DFT results

crystal, space group, system, theory, phonon-limited basal-plane resistivity at 300 K [μΩ·cm], ρph(300 K) along c [μΩ·cm], electron-phonon mass enhancement parameter λ, mean free path of electrons at 300 K [nm], experimental value
LaHfN2, R-3m, -, DFT (r2SCAN), 18.62, 31.58, 0.552, 6.728, -
SrMgCu2, R3m, in the unit cell of SrMgZn2, DFT (PBEsol), 10.04, 23.22, 0.303, 11.93, -
RuSn2, I4/mcm, -, DFT (r2SCAN), 18.23, 34.75, 0.576, 5.614, -
CaCoRuGe2, I-4m2, -, DFT (r2SCAN), 34.91, 20.31, 0.347, 5.886, -
Y3RuNi2, P4/mmm, in the unit cell of Y3RuAu2, DFT (r2SCAN), 21.89, 10.99, 0.242, 9.527, -
Hf4AsC2S, P-6m2, -, DFT (r2SCAN), 19.70, 62.30, 0.352, 7.280, -
YPdZnGe2, I-4m2, in the unit cell of YPdZnSi2, DFT (r2SCAN), 14.57, 17.71, 0.268, 14.17, -
Ti2S, P-3m1, -, DFT (r2SCAN), 47.64, 22.79, 0.142, 9.517, Ti2S (Pnnm): resistivity 300 μΩ cm (293 K)